Calculated properties

SevenNet-l3i5 (machine-learned potential) run on SnGeSb3O10 (C2) (remark: doubtful: the cell and its end members may not have kept one structure) finished: Sn2Sb3O10–Ge2Sb3O10 mixing energy (C2/m endmembers as reference) = -3.952 meV atom⁻¹